Simulation summary

1. HfZrSb [C2/c]: r2SCAN average volume per atom 22.3 Å3/atom
2. monoclinic CsPb2RbSTe2 [#8]: PBEsol electron effective mass 0.60 m₀
3. orthorhombic GaMn5 [#65]: PET-OMat-S (machine-learned potential) lowest Γ-point phonon frequency excluding acoustic modes (imaginary reported as negative) 155.7 cm^-1
4. cubic Co3Si [#221]: r2SCAN average volume per atom 10.9 Å3/atom
5. Ca3Si5 [P-62m]: PET-OMAD-S (machine-learned potential) bulk elastic modulus 51 GPa
6. orthorhombic As3In4N [#25]: LDA DOS near EF (about ±0.2 eV) 0.052 states/eV per atom
7. C2Ca-II [#15]: sX-LDA calculated Eg^dir 3.649 eV
8. orthorhombic AlCa2Zn2 [#71]: PET-MAD-S 1.6 (machine-learned potential) bulk elastic modulus 42 GPa